Simulation summary

HSE06 on r2SCAN geometries gives an O atom (bonded to 3 In and 1 Ga; 2.87 Å from the defect) at interstitial H (charge -1; as a hydroxyl; nearest metals Ga at 2.2 Å, In at 2.6 Å, In at 2.6 Å, Zn at 2.9 Å and In at 3.4 Å) in amorphous InGaZnO4 generated with a cooling rate of 270 K/ps (remark: such values missed their lab check; a learned potential made the glass; it may ionize in a larger cell; metals trap two of the electrons, and in HSE06 such forms are almost never as stable as charge +1) an electric quadrupole coupling constant C_Q of the O-17 nucleus of -2.09 MHz.